First-principles data

* Au9 Ni1 Pt2 [C2/m], (001) biaxial strain, ε = +3%: EAM (force field) (remark: without LO-TO splitting) highest Γ-point phonon frequency 186 cm-1
* As1 B2 K6 Sb3 [P1]: HSE06 computed energy gap 1.71 eV
* Al1 Lu1 Nb2 O8 [Cm]: PBEsol average volume per atom 13.3 Å³/atom
* S1 Sb1 Sc2 [R3m]: PBEsol mean ρ0 × λ over crystal directions 19.43 10⁻¹⁶ Ω m², resistivity–mean free path product in the basal plane 15.47 10⁻¹⁶ Ω m², ρ0λ along c 39.85 10⁻¹⁶ Ω m², ν_VRH 0.275, longitudinal acoustic velocity (polycrystalline average) 5.382 km/s, polycrystalline transverse sound velocity 2.999 km/s